Calculations on Al3Pt4Ti in No. 123 with DFT (PBEsol) yield a mean density of states in a window of roughly ±0.2 eV centred on EF of 0.459 states/eV per atom.
With SCAN, we obtain for Cs2RbRhO6 in Fm-3m (remark: doubtful: the average over energy may be far from the value at the Fermi level itself, and can even change the other way) a mean density of states in a window of roughly ±0.2 eV centred on EF of 1.290 states/eV per atom.
With hybrid DFT (HSE06), we obtain for Al4CuGdGe2 in No. 166 a mean density of states in a window of roughly ±0.2 eV centred on EF of 0.142 states/eV per atom, a degree of spin polarisation around EF of 6.45 % and a maximum spin magnetic moment on a single atom of 7.096 μ_B.
Calculations on Nb2Hf2CN in No. 156 with hybrid DFT (HSE06) yield a mean density of states in a window of roughly ±0.2 eV centred on EF of 0.448 states/eV per atom.
With AM05, we obtain for LuPtC2 in P4/nmm (on the lattice of LuNiC2) a mean density of states in a window of roughly ±0.2 eV centred on EF of 0.202 states/eV per atom.
Calculations on Al4SrBaGe4 in No. 65 (+4.5% shear deformation between [100] and [001]) with DFT-LDA yield a mean density of states in a window of roughly ±0.2 eV centred on EF of 0.211 states/eV per atom.
Calculations on Y5P4Sb in No. 166 (biaxially strained by -4.5% in the (10-10) plane) with DFT (r2SCAN) yield a mean density of states in a window of roughly ±0.2 eV centred on EF of 0.148 states/eV per atom, a strain energy Es of 56.20 meV atom⁻¹ and a direction-averaged in-plane stress σip (positive for tension) of -8.487 GPa.
With MS-PBEl, we obtain for Cu2MnTeO6 in No. 146 (biaxially strained by -0.75% in the (0001) plane) a mean density of states in a window of roughly ±0.2 eV centred on EF of 0.523 states/eV per atom, a degree of spin polarisation around EF of 61.52 % and a maximum spin magnetic moment on a single atom of 3.046 μ_B.
With DFT (PBEsol), we obtain for SnAu2Sb in No. 187 a mean density of states in a window of roughly ±0.2 eV centred on EF of 0.417 states/eV per atom.
With DFT (r2SCAN), we obtain for GaAl in No. 166 (biaxially strained by -1.5% in the (0001) plane) a mean density of states in a window of roughly ±0.2 eV centred on EF of 0.369 states/eV per atom and a mean Fermi velocity ⟨vF⟩ of 14.87 10⁵ m/s.
With TM, we obtain for LiO in No. 225 a mean density of states in a window of roughly ±0.2 eV centred on EF of 1.246 states/eV per atom, a mean Fermi velocity ⟨vF⟩ of 2.501 10⁵ m/s and an energy difference ΔE with respect to the P63/mmc phase of 509.1 meV atom⁻¹.
With hybrid DFT (HSE06), we obtain for SnSc4Se3 in No. 65 (biaxially strained by -1.5% in the (010) plane) a mean density of states in a window of roughly ±0.2 eV centred on EF of 0.300 states/eV per atom, a strain energy Es of 6.448 meV atom⁻¹ and a direction-averaged in-plane stress σip (positive for tension) of -3.376 GPa.